Computed values

[GFN1-xTB (tight binding)] hexagonal Si₂CGe (space group P6₃mc), -2.25% biaxial strain in the (0001) plane, other dimensions held: density of states within about 0.2 eV of the Fermi energy = 0.084 states/eV per atom, strain energy per atom = 14.30 meV atom⁻¹, mean in-plane stress (negative in compression) = -6.324 GPa